Simulation summary

| crystal | symmetry | system | method | remark | result |
|---|---|---|---|---|---|
| a-SiO2 (normal density, bond-switching model) | - | reaction Si-O + H2O → Si-OH + H-O of one molecule with one Si-O bond, single typical site, bond length 1.62 Å, target Si coordination: 4 O, leaving O coordination: 2 Si, bond angle at O: 157°, molecule alongside but not yet reacted | r2SCAN+rVV10 | the glass is a bond-switching model | Bader charge of the attacked Si 3.27 e; Bader charge of the leaving O -1.65 e; Bader charge of the molecule's O -1.25 e; Bader charge of the transferred H 0.62 e |
| monoclinic HfO2 | P21/c | interstitial P, in the lowest form on its migration path | r2SCAN | not checked against measurements | lowest principal value of the elastic dipole (positive if it expands the crystal) (charge -1, Fermi level at the valence band top) 4.8 eV; middle principal value of the elastic dipole (positive if it expands the crystal) (charge -1, Fermi level at the valence band top) 15.4 eV; highest principal value of the elastic dipole (positive if it expands the crystal) (charge -1, Fermi level at the valence band top) 26.1 eV |